DFT results

LaSc intermetallic (Pmma)
functional: r2SCAN meta-GGA
remark: doubtful: the cell and its end members may not have kept one structure
mixing energy relative to Sc and La in the P63/mmc structure: 34.77 meV per atom

LaSc7 intermetallic (P-6m2)
functional: r2SCAN meta-GGA
remark: doubtful: the cell and its end members may not have kept one structure
mixing energy relative to Sc and La in the P63/mmc structure: 38.36 meV per atom

La7Sc intermetallic (P-6m2)
functional: DFT (PBEsol)
remark: doubtful: the cell and its end members may not have kept one structure
mixing energy relative to Sc and La in the P63/mmc structure: 18.40 meV per atom